First-principles data

[r2SCAN+U] SrCoP2O7 (P21/c, No. 14): electrons per atom (filled shells, Co 3d) = 7.2, band centre from the valence band top (filled shells, Co 3d) = -2.37 eV, electrons per atom (filled shells, P 3p) = 1.1, band centre from the valence band top (filled shells, P 3p) = -5.75 eV, electrons per atom (filled shells, O 2p) = 5.1, band centre from the valence band top (filled shells, O 2p) = -3.37 eV
[r2SCAN shifted to the HSE06 gap with spin–orbit coupling] BaBiBS4 (C2/m, No. 12): calculated onset above band gap = 0.22 eV, onset of direct absorption at 10 per μm = 2.88 eV, direct absorption at 589 nm = 0.00 per μm, efficiency of an ideal solar cell 0.5 μm thick by direct absorption = 8.2 %
[r2SCAN meta-GGA] MnNi3 (Cmmm, No. 65): permittivity at 633 nm (ε1) = -4.9, permittivity at 633 nm (ε2) = 18
[r2SCAN meta-GGA] K2PbHgF6 (P4mm, No. 99): calculated least direct gap = 3.31 eV, calculated band gap with spin-orbit coupling = 2.11 eV